Calculated properties

one HF molecule on free-standing monolayer h-BN with a triangular 16-atom hole (ten B and six N) whose 12 rim atoms are replaced by O, the relaxed defect's two sides differ, and one is called the upper; r2SCAN+rVV10; zero-point contribution to the permeation TS energy with respect to the isolated gas-phase species: 0.070 eV